Simulation summary

r2SCAN+rVV10 run on β-ZrF4(100) with one added ZrF4 unit, ligand transfer F* + Al(CH3)3 → CH3* + AlF(CH3)2, which hands CH3 to the added Zr atom (originally bonded to 6 F), surface area of 1.54 nm² per cell finished: q_Bader(F, reacting atom) at the TS = -0.73 e, q_Bader(Zr, reacting atom) at the TS = 2.73 e, q_Bader(Al, reacting atom) at the TS = 2.42 e, q_Bader(C, reacting atom) at the TS = -0.58 e
r2SCAN+rVV10 run on fluorinated β-phase Ga2O3(010) with 11.6 F per square nanometre, ligand transfer F* + Si(CH3)4 → CH3* + SiF(CH3)3, which hands CH3 to a top Ga atom (originally bonded to 3 F and 2 O), surface area of 1.37 nm² per cell (remark: the surface is metastable, as it has a lower form) finished: q_Bader(F, reacting atom) at the TS = -0.79 e, q_Bader(Si, reacting atom) at the TS = 2.86 e, q_Bader(C, reacting atom) at the TS = -0.39 e
r2SCAN+rVV10 run on W(110) with 0.9 F per nm² on its terrace, etch step *WF2 + *F → WF3(g) (the W is an adatom, and takes F from the terrace), 1.13 nm² cell finished: q_Bader(F, reacting atom) at the TS = -0.69 e
r2SCAN+rVV10 run on amorphous AlOF, ligand transfer F* + SiCl2(CH3)2 → Cl* + SiFCl(CH3)2, which hands Cl to a top Al atom (originally bonded to 4 F and 2 O), surface area of 1.39 nm² per cell (remark: one site of one small amorphous model; the starting site has a lower form) finished: q_Bader(F, reacting atom) at the TS = -0.91 e, q_Bader(Si, reacting atom) at the TS = 2.94 e, q_Bader(Cl, reacting atom) at the TS = -0.78 e
r2SCAN+rVV10 run on bare Mo(110), reaction MoOF4 → MoOF3* + F* at a full inhibitor layer of butanethiol (bound by BuSH → C4H9S* + ½ H2; 5.9 per nm²), less one molecule per cell,, 1.54 nm² cell (remark: the inhibitors move aside, over an unknown barrier) finished: q_Bader of the reacting F atom at the transition state = -0.75 e
r2SCAN+rVV10 run on TiN(111), with a full layer of F in the places of the next N, reaction F* + SiMe3(NMe2) → NMe2* + SiMe3F (SiMe3(NMe2) = (dimethylamino)trimethylsilane), 0.93 nm² cell (remark: a structure isn't fully relaxed) finished: q_Bader of the reacting F atom at the transition state = -0.87 e, q_Bader of the reacting Si atom at the transition state = 2.98 e, q_Bader of the reacting N atom at the transition state = -1.16 e
r2SCAN+rVV10 run on GaF3(01-12) at its fivefold site, ligand transfer F* + Si(CH3)4 → CH3* + SiF(CH3)3, which hands CH3 to a top Ga atom (originally bonded to 5 F), surface area of 2.01 nm² per cell finished: q_Bader(F, reacting atom) at the TS = -0.79 e, q_Bader(Si, reacting atom) at the TS = 2.86 e, q_Bader(C, reacting atom) at the TS = -0.43 e
r2SCAN+rVV10 run on Re(0001) with a terrace F coverage of 8.6 nm⁻², etch step *ReO3 + *F → ReO3F(g) (the Re is an adatom, and takes F from the terrace), surface area of 1.05 nm² per cell (remark: other bonds change too) finished: q_Bader(F, reacting atom) at the TS = -0.67 e
r2SCAN+rVV10 run on fluorine-terminated m-HfO2(-111) with a F surface density of 18.3 nm⁻², ligand transfer F* + SiHCl(CH3)2 → Cl* + SiHF(CH3)2, which hands Cl to a top Hf atom (originally bonded to 5 F and 3 O), surface area of 1.31 nm² per cell (remark: the starting site has a lower form; the surface is metastable, as it has a lower form) finished: q_Bader(F, reacting atom) at the TS = -0.84 e, q_Bader(Si, reacting atom) at the TS = 2.86 e, q_Bader(Cl, reacting atom) at the TS = -0.65 e
r2SCAN+rVV10 run on bare Ir(111), etch step HF(g) → F (on 1 Ir) + H (on 1 Ir) (HF breaking its H-F bond), 1.02 nm² cell finished: q_Bader(F, reacting atom) at the TS = -0.62 e, q_Bader(H, reacting atom) at the TS = 0.32 e
r2SCAN+rVV10 run on Ru(0001) with a terrace F coverage of 4.0 nm⁻², etch step *RuO2 + *F → RuO2F(g) (the Ru is an adatom, and takes F from the terrace), surface area of 1.01 nm² per cell (remark: a structure isn't fully relaxed; the saddle covers only part of the step) finished: q_Bader(F, reacting atom) at the TS = -0.66 e
r2SCAN+rVV10 run on α-AlF3(01-12) at its fivefold site, ligand transfer F* + Si(CH3)4 → CH3* + SiF(CH3)3, which hands CH3 to a top Al atom (originally bonded to 5 F), 1.92 nm² cell finished: q_Bader(F, reacting atom) at the TS = -0.90 e, q_Bader(Si, reacting atom) at the TS = 2.89 e, q_Bader(C, reacting atom) at the TS = -0.61 e